Simulation summary

formula; space group; system; functional; remark; result
amorphous Ga-Zn mixed oxide with a molar Ga-to-Zn ratio of 2:1; -; "Ga atom (bonded to 4 O; 3.44 Å from the defect) at an O vacancy with one H 3.6 Å away (charge -1; as H on metal; the missing O was bonded to 2 Ga and 1 Zn; the metals nearest to the vacant site are Ga at 1.5 Å, Ga at 1.6 Å, Zn at 2.1 Å, Ga at 3.2 Å and Ga at 3.2 Å)"; r2SCAN; "not checked against measurements; a learned potential made the glass; metals trap two of the electrons; includes a lasting rearrangement of the glass; without the cell's charged background, about 0.2 eV higher per unit of positive charge; with the core hole its sign may differ"; "Ga 1s XPS binding energy shift (initial-state approximation) referenced to the mean of all Ga sites in the defect-free film 0.18 eV; initial-state Ga 1s core-level shift (CLS) from the same atom's binding energy in the pristine structure 0.06 eV"
bare m-HfO2(-111) surface; -; "surface Hf atom (bonded to 6 O, and to O of the adsorbate; 1.2 Å below the adsorbate-free surface's top heavy atom) beside reacted tBuOH (split into C4H9O (on Hf) and H (on O)), 0.76 nm⁻² coverage"; PBEsol ΔSCF on r²SCAN+rVV10 geometries; "its lab check passed, but had no case like this; its calibration, in a metal, may not carry over; other products may be lower; less sure for a transition metal in a compound"; binding energy Eb of the hafnium 4f7/2 level with respect to the vacuum level of the surface without adsorbates (calibrated to one measured line) 20.87 eV
ruthenium metal; P63/mmc, No. 194; complex of an interstitial C atom and a substitutional P_Ru defect, 96-atom host supercell; PBEsol on rescaled r²SCAN geometries; "not checked against measurements; the interaction reaches far, so further shells and periodic images may matter; only an order of magnitude, with no vibrational entropy"; "common logarithm of the equilibrium pair formation constant at 100 °C (pairs over the product of unbound solutes, each normalised per host atom, at infinite dilution) 5.0; common logarithm of the equilibrium pair formation constant at 400 °C (pairs over the product of unbound solutes, each normalised per host atom, at infinite dilution) 3.2"
the reactant complex of the gas-phase abstraction Ni(tmeda)Cl2 + O → Ni(CH3N(CH3)CH2CHN(CH3)CH3)Cl2 + OH; -; "triplet; tmeda: tetramethylethylenediamine"; ωB97M-V//ωB97X-D3(BJ); not checked against measurements; enthalpy relative to the separated reactants at 298 K -62.2 kJ mol⁻¹
hafnon (hafnium orthosilicate); -; O-site F next to Si-site P, C1 geometry, q = -4; r2SCAN; -; "phosphorus–oxygen bond distance in the defect center 1.665 Å; average distance between the defect F atom and 2 neighboring Hf atoms 2.129 Å; total spin moment m_spin 0 μ_B"
SiH2 adsorbed on Ni-terminated δ-Ni2Si(100) (axes b < a < c) precovered with 13.4 Si per nm²; -; lateral cell area: 1.05 nm²; optB88-vdW//rev-vdW-DF2; the same calculation in rev-vdW-DF2 missed its lab check on clean surfaces; "ΔEf [SiH4(g)/H2(g) reference] -0.48 eV; adsorption energy relative to that on the clean surface (positive = destabilized) 0.55 eV"
α-cristobalite SiO2(101) with a single-silanol density of 4.9 nm⁻²; -; "reaction Sn-O-H* + SiCl4 → Sn-O-SiCl3* + HCl (next cycle's ligand exchange; following O-H* + SnCl4 → O-SnCl3* + HCl and then O-SnCl3* + H2O → O-SnCl2(OH)* + HCl and then O-SnCl2(OH)* + H2O → O-SnCl(OH)2* + HCl and then O-SnCl(OH)2* + H2O → O-Sn(OH)3* + HCl; the grafted Sn is bonded to one O and one OH of the surface), lateral cell size 1.63 nm²"; transition-state theory on HSE06-D3(BJ)//r²SCAN+rVV10; "r2SCAN+rVV10 missed its lab check on barriers; a higher saddle may lie on the way; the starting surface has a lower form"; "log10 of the rate constant (s⁻¹) for reaction from the adsorbed state at 300 °C 7.1; log10 of the rate constant (s⁻¹) for reaction from the adsorbed state at 400 °C 7.7"
amorphous In-Zn mixed oxide with a molar In-to-Zn ratio of 5:1; -; O atom (neighbours In at 2.10 Å (which has 6 O), In at 2.15 Å (5 O), In at 2.15 Å (6 O), In at 2.34 Å (6 O)), melt-quench model no. 4, without defects, 1 eV smearing, energy calibration from the experimental ZnO peak position; r²SCAN with a full core hole; "not checked against measurements; a learned potential made the glass"; "cross section at the 1st of 3 maxima in the O K-edge NEXAFS spectrum 1.19 Mb; O K-edge XANES peak height (absolute cross section, 2nd of 3 peaks) 0.74 Mb; σ_peak (O K-edge XAS, peak 3 of 3) 0.71 Mb"